rev-vdW-DF2 run on reaction Ru(EtCp)(dmpd)* + H* → Ru(EtCp)* + Hdmpd* on Ru(0001), Hdmpd: 2,4-dimethyl-1,3-pentadiene, dmpd: 2,4-dimethylpentadienyl (remark: this method missed its lab check; an adsorbed state has a lower form, perhaps behind a barrier; the path may rise further; only an estimate, as no saddle converged) finished: E_act vs. separately adsorbed reactants = 1.08 eV
r²SCAN+rVV10//rev-vdW-DF2 run on the reaction Mo(Cp)* + O* → Mo(cyclo[CCHCHCHCH])* + OH* on Mo(110) (remark: the same calculation in rev-vdW-DF2 missed its lab check; the barrier may be far too high, as the path may not begin at the reactant's lowest pose) finished: E_act vs. separately adsorbed reactants = 1.57 eV